DFT results

tetragonal ordered Cs$_{0.5}$Rb$_{0.5}$CaBi in P4mm, tetragonal, neutral Bi vacancy ($\mathrm{V_{Bi}}$) (site 1 of 2), pure-element reservoirs, 24-atom supercell by LDA (remark: doubtful: it includes the strain energy of another functional's geometry) → formation energy 3.46 eV
orthorhombic NbWMoCo$_5$ intermetallic in Amm2, orthorhombic, neutral Mo vacancy ($\mathrm{V_{Mo}}$), pure-element reservoirs, 32-atom supercell by r²SCAN (remark: doubtful) → formation energy 1.36 eV
CaAu2GaGe in P4/nmm, neutral Au-on-Ge antisite, 30-atom cell by PBEsol → density of states within about 0.4 eV of the Fermi level 0.416 states/eV per atom
monoclinic La$_2$Fe$_2$P$_2$N (110) in C2/m, monoclinic, d$_{slab}$ = 6.9 Å by PBEsol → work function 2.32 eV
tetragonal barium aluminum germanide (BaAl$_2$Ge$_2$) in I4/mmm, tetragonal, (100) slab, d$_{slab}$ = 8.5 Å by vdW-DF-cx (remark: doubtful: it includes the strain energy of another functional's geometry) → surface energy 0.94 J/m²
trigonal barium iron tin oxide (Ba$_3$Fe$_2$SnO$_9$) in P$\bar{3}$m1, trigonal by r²SCAN → bulk modulus 156 GPa
monoclinic rubidium calcium zinc sulfide (Rb$_2$CaZn$_2$S$_4$) in C2/m, monoclinic, neutral S vacancy ($\mathrm{V_{S}}$) (3-fold site), calculated in a cell of 36 atoms by DD-RSH-CAM → calculated widest gap near the Fermi level 3.417 eV, calculated gap between filled and empty levels 3.417 eV
hexagonal calcium palladium antimonide (Ca$_2$Pd$_6$Sb$_3$) in P$\bar{6}$2m, hexagonal by PET-OMat-S (machine-learned potential) → formation energy -0.61 eV per atom
cubic barium fluoride (110), d$_{slab}$ = 6.5 Å by HSE06 → surface energy 0.46 J/m² [experimental value: BaF2 (Fm-3m): surface energy = 0.28 J/m² (experimental)]
hexagonal RuCo$_2$Ni intermetallic in P$\bar{6}$m2, hexagonal by SevenNet-l3i5 (machine-learned potential) → lowest optical phonon at the zone centre (negative if imaginary) 82.06 cm⁻¹
orthorhombic MgPd$_6$Zn$_5$ intermetallic in Cmmm, orthorhombic, (010) slab, d$_{slab}$ = 12.3 Å by PET-OMAD-S (machine-learned potential) → surface energy 1.46 J/m²
Ti2AlC MAX phase in P63/mmc, Si substituting for C, 1 in 8 by PBEsol+DMFT → largest lasting moment of a d shell in the paramagnet 0.077 μB, largest instantaneous moment of a d shell 1.582 μB
rhombohedral potassium iridium oxide (K$_3$Ir$_2$O$_6$) in R$\bar{3}$, rhombohedral, neutral Ir vacancy ($\mathrm{V_{Ir}}$) (site 2 of 3), calculated in a cell of 44 atoms by r²SCAN (remark: doubtful) → calculated widest gap near the Fermi level 0.448 eV, calculated gap between filled and empty levels 0.448 eV
AuAsTe in C2/m, (100) surface, 11.9 Å film by WC → work function 4.58 eV
hexagonal ScAl$_2$ intermetallic in P6/mmm, hexagonal, (11$\bar{2}$0) slab, d$_{slab}$ = 6.7 Å by r²SCAN → mean distance to the nearest neighbour 2.744 Å, distance between the film's outermost nuclei 4.677 Å, shortest distance between two atoms 2.600 Å
rhombohedral lutetium thallium sulfide (LuTlS$_2$) in R$\bar{3}$m, rhombohedral, (11$\bar{2}$0) slab, d$_{slab}$ = 7.7 Å by PBEsol → calculated smallest direct gap 2.072 eV
Sc4IrCu2In in R-3m by PBEsol → density of states within about 0.4 eV of the Fermi level 0.653 states/eV per atom
tetragonal yttrium silicide (YSi$_3$) in I4/mmm, tetragonal, Ni atom occupying a Si lattice site ($\mathrm{Ni_{Si}}$) (site 2 of 2), site fraction 1/24 by r²SCAN → lattice constant a 7.198 Å, lattice constant c 10.79 Å, mean distance from the doped site to its 5 nearest neighbours 2.401 Å, change in volume per atom -1.002 %
monoclinic niobium tungsten palladium silicide (NbWPd$_2$Si$_2$) in P2$_1$/m, monoclinic, (010) slab, d$_{slab}$ = 3.7 Å by vdW-DF-cx → density of states within about 0.2 eV of the Fermi level 0.716 states/eV per atom
trigonal HfNb$_7$C$_6$Si$_2$ in P3m1, trigonal, P atom occupying a C lattice site ($\mathrm{P_{C}}$) (site 2 of 6), 4.17% P doping by HSE06 → density of states within about 0.4 eV of the Fermi level 0.325 states/eV per atom
SrAu4Sb in F-43m, neutral Au-on-Sb antisite, 24-atom cell by PBEsol → density of states within about 0.4 eV of the Fermi level 0.308 states/eV per atom
tetragonal magnesium copper oxide (Mg$_4$CuO$_5$) in I4/mmm, tetragonal by LDA (remark: doubtful: the run may have ended in a false, metastable or unconverged electronic or spin state) → density of states within about 0.2 eV of the Fermi level 0.303 states/eV per atom, largest spin moment on one atom 0.000 μB
MnIr3 in P63/mmc by r²SCAN (remark: not the ground state) → elastic constant C13 173.3 GPa, elastic constant C33 476.8 GPa, elastic constant C44 94.78 GPa, largest spin moment on one atom 3.376 μB, Poisson's ratio (Hill average) 0.293, longitudinal speed of sound in a polycrystal 4.695 km/s
Cd2SnZn2Te5 in Cm by PBEsol+D3 → calculated widest gap near the Fermi level 0.967 eV, calculated gap between filled and empty levels 0.967 eV
Hf3NbC2Si2 in P3m1 by TM → density of states within about 0.2 eV of the Fermi level 0.461 states/eV per atom
YAgSeTe in Cmm2, neutral Ag-on-Y antisite (next to 4 Se and 2 Te), 32-atom cell, from the pure elements by r²SCAN → formation energy 5.98 eV
trigonal tantalum titanium vanadium carbide (Ta$_3$TiV$_2$C$_6$) in P3m1, trigonal, neutral Ti on the Ta site ($\mathrm{Ti_{Ta}}$) (site 1 of 3), calculated in a cell of 48 atoms by r²SCAN → density of states within about 0.4 eV of the Fermi level 0.381 states/eV per atom
tetragonal SrRuPF (100) in P4/nmm, tetragonal, d$_{slab}$ = 14.0 Å by PET-MAD-S 1.6 (machine-learned potential) → surface energy 1.33 J/m²
Ba2LaNbO6 in R-3, neutral Nb-on-Ba antisite, 30-atom cell by PBEsol (remark: doubtful: the moment doesn't fit the electron count, so bands are partly filled on this k-mesh) → calculated widest gap near the Fermi level 2.177 eV, calculated gap between filled and empty levels 0.000 eV
ScTi4Ir5 in P4/mmm, (110) surface, 8.3 Å film by r²SCAN → calculated band gap 0.00 eV
hexagonal Y$_3$RhPd$_2$Ga$_3$ intermetallic in P$\bar{6}$2m, hexagonal by LAK → density of states within about 0.4 eV of the Fermi level 0.636 states/eV per atom
tetragonal Ta$_2$RuRhCo$_2$Al$_2$ in P$\bar{4}$m2, tetragonal by WC → net magnetic moment 0.26 μB per atom